Simulation summary

We ran GGA-PBEsol on the Al1 Ru3 Ta2(101) surface (space group P4/mmm) (8.8 Å film) and found that its work function Φ is 3.9 eV.
When the Ag1 Ba1 Zn2(11-20) surface (space group R3m) (4.5 Å film) is calculated with HSE06, the work function Φ is 2.7 eV.